{"compound": "BiYO2Cl2", "space_group": "P4mm", "method": "r2SCAN+rVV10", "mass density [g cm⁻³]": 6.34, "E_hull (compound itself excluded from the hull) [meV atom⁻¹]": 6, "cohesive energy (E_coh) [eV/atom]": 5.02}
{"compound": "Ni2Nb3MgB4", "space_group": "Pmmm", "method": "DFT-PBE", "mass density [g cm⁻³]": 6.64, "E_hull (compound itself excluded from the hull) [meV atom⁻¹]": 70, "cohesive energy (E_coh) [eV/atom]": 6.25, "DOS at the Fermi level [per eV per atom]": 0.68}